Computed values

| compound | space group | functional | a [Å] | cell parameter along the b axis [Å] | unit-cell parameter c [Å] | crystallographic density Dx [g/cm³] | mean distance to the closest neighbouring atom [Å] |
|---|---|---|---|---|---|---|---|
| orthorhombic Al2B2N3As | Imm2 | r²SCAN+rVV10 | 3.021 | 12.50 | 5.276 | 3.209 | 1.690 |